DFT results

VC in P-6m2 by r2SCAN → lattice constant a 2.835 Å, lattice constant c 2.661 Å, density 5.644 g/cm³, mean distance to the nearest neighbour 2.109 Å [experiment: VC (cubic, Fm-3m): density = 5.71 g/cm³ (theoretical (fully dense))]
AgAuLa₂Mg₄ in Amm2, (010) in-plane biaxial strain of +3.6% by PET-MAD-S 1.6 (machine-learned potential) → energy relative to the unstrained cell 9.169 meV/atom, mean in-plane stress, positive in tension 1.356 GPa